{"formula": "monoclinic HfO2", "sg": "P21/c, No. 14", "case": "complex of substitutional yttrium on the hafnium site and substitutional nitrogen on the oxygen site, charge +4, at a 3-fold site of O, C1 symmetry", "xc": "PBEsol at r²SCAN's lattice", "mean N–O distance (defect N to 2 O neighbours) [angstrom]": 1.274}
{"formula": "monoclinic ZrO2", "case": "interstitial nitrogen, charge +3, C1 symmetry", "xc": "PBEsol at r²SCAN's lattice", "mean N–O distance (defect N to 2 O neighbours) [angstrom]": 1.275}
{"formula": "monoclinic ZnGaInO4", "sg": "P2/m, No. 10", "case": "interstitial nitrogen, Ga and Zn ordered in rows, charge +3, C1 symmetry", "xc": "RPBE at r²SCAN's lattice", "remark": "further local modes may be missing", "mean N–O distance (defect N to 2 O neighbours) [angstrom]": 1.279}
{"formula": "bixbyite In2O3", "sg": "Ia-3, No. 206", "case": "interstitial nitrogen, charge +3, C2 symmetry", "xc": "r²SCAN", "mean N–O distance (defect N to 2 O neighbours) [angstrom]": 1.268, "total magnetic moment (spin contribution) [μ_B]": 0}